Simulation summary

| formula | space group | case | method | remark | result |
|---|---|---|---|---|---|
| CaScAu<sub>4</sub> | #123 | Pt-for-Au substitution (next to 5 Au, 4 Ca and 1 Sc), substituted fraction x = 1/16 | r²SCAN+SOC | - | DOS within ~0.4 eV of E<sub>F</sub> 0.440 states/eV per atom |
| RbNaPtC<sub>6</sub>N<sub>6</sub> | #149 | - | SevenNet-l3i5+D3(BJ) (machine-learned potential) | - | bulk modulus B<sub>0</sub> 17 GPa |
| Sr<sub>2</sub>MgAu<sub>4</sub>Ge<sub>3</sub> | #115 | Ag-for-Au substitution (site 1 of 3), substituted fraction x = 1/16 | HSE | - | ΔE<sub>sub</sub> 0.35 eV |
| Nb7Mo | I4/mmm | - | r²SCAN | - | V/N 17.7 Å^3/atom |
| NiAs-type SnCu | - | Pd-for-Sn substitution, 12.5% Pd doping | HSE | - | DOS within ~0.4 eV of E<sub>F</sub> 0.298 states/eV per atom |
| Cu2HfP2 | P-3m1 | Sc substituting for Hf, 1 in 6 | HSE | - | ΔE<sub>sub</sub> -0.56 eV |
| Mg3PdAl3Ge2 | P-62m | (10-10) surface, 17.5 Å film | r²SCAN | - | calculated band gap 0.00 eV |
| BaPdSn<sub>3</sub> | - | (100) film, ca. 10 Å thick, outermost palladium exchanged for nickel | GGA-PBEsol | doubtful | DOS within ~0.2 eV of E<sub>F</sub> 0.544 states/eV per atom |